With HSE06 hybrid DFT, we obtain for Ag4Zn2SnSiO8 [P1, triclinic] (-2.4% equibiaxial strain in (100), other strain components zero) a calculated direct band gap of 1.675 eV, an E_strain of 11.88 meV/atom and a ⟨σ∥⟩ (tension positive) of -5.563 GPa.
Calculations on TaNbN2 [Pm] (Pm order with 33% unlike pairs) with MVS yield a DOS near EF (about ±0.4 eV) of 0.113 states/eV per atom.
With HSE12s, we obtain for PtAgCu2 [P2/m, monoclinic] a DOS near EF (about ±0.2 eV) of 0.226 states/eV per atom and an average electron speed at the Fermi level of 10.88 10⁵ m/s.
Calculations on Ti2MnNi2CoAl2 [P-4m2, tetragonal] with HSE06 hybrid DFT yield a ΔEf of -0.33 eV atom⁻¹.
Calculations on Sr3CoN3 [Cmcm, orthorhombic] with MACE-MPA-0 (machine-learned potential) yield a K0 of 60 GPa.
With r2SCAN meta-GGA, we obtain for SbInO3 [Pnma, orthorhombic] (+2.4% shear, axes [010] and [001]) an E_strain of 1.978 meV/atom and a tangential stress of 1.955 GPa.
Calculations on Sr6SbP5 [P31m, trigonal] with r2SCAN meta-GGA yield a hole eff. mass (directional harmonic avg.) of 0.583 mₑ.
With HSE06+D3, we obtain for InSH [Pm, monoclinic] (+1% uniaxial strain parallel to [001]) a calculated bandgap energy of 2.54 eV.
Calculations on AlPGeS [P3m1] (on the lattice of AlPSiS) with LDA (VWN) yield a hole eff. mass (directional harmonic avg.) of 0.463 mₑ.
Calculations on C16H6Cl2N4 [P21/c] (at 1 GPa) with HSE06+D3(BJ) (remark: doubtful: the cell may not be fully relaxed) yield a calculated bandgap energy of 2.11 eV.
Calculations on NaBaVF6 [P312, trigonal] with DFT (PBEsol) yield a total magnetic moment per atom of 0.22 μB/atom.
With AM05, we obtain for Cu5Sn [Cmmm] (on the lattice of Ni5Sn) a calculated bandgap energy of 0.00 eV. In experiments on unstrained Cu5Sn (phase not stated), the band gap is 0 eV (metallic, no gap).
Calculations on Ni13CoIr2 [P4/mmm, tetragonal] with MACE-MPA-0 (machine-learned potential) (remark: doubtful: the cell is unstable against strain in DFT) yield an elastic constant C11 of 163.6 GPa, an elastic constant C12 of 245.6 GPa, an elastic constant C13 of 209.4 GPa, an elastic constant C33 of 286.6 GPa and an elastic constant C44 of 144.9 GPa.
Calculations on BaZrO3 [I4/mcm, tetragonal] (+2.25% shear, axes [110] and [001]) with HSE06 hybrid DFT yield a mean nearest-neighbour distance of 2.256 angstrom, a min. Zr–1NN distance of 2.098 angstrom and a maximum first-shell Zr–neighbour separation r_max of 2.099 angstrom.
With HSE06 hybrid DFT, we obtain for Ti4PbSiN2 [P-6m2, hexagonal] a ΔEf of -1.09 eV atom⁻¹.
With HSE06 hybrid DFT, we obtain for MgScZn [P4/nmm, tetragonal] an atomic volume of 20.2 Å^3/atom.